Simulation summary

crystal & symmetry & method & non-SOC r2SCAN band gap [eV] \\
\hline
CdGa4Sb4Se & R3m & DFT-r2SCAN & 0.47 \\
MgInAlSe4 & I-4 & DFT-r2SCAN & 2.45 \\
tachyhydrite (CaMg2Cl6·12H2O) & - & DFT-r2SCAN & 5.96 \\
C11H8N2S & P21 & DFT-r2SCAN & 2.99 \\
Ba4OBr6 & P63mc & DFT-r2SCAN & 5.09 \\
C4H11NO6P2 & P-1 & DFT-r2SCAN & 6.45 \\
SrLa2Te4 & I-42d & DFT-r2SCAN & 1.64 \\
Pb2Sb2S5 & Pnma & DFT-r2SCAN & 1.24 \\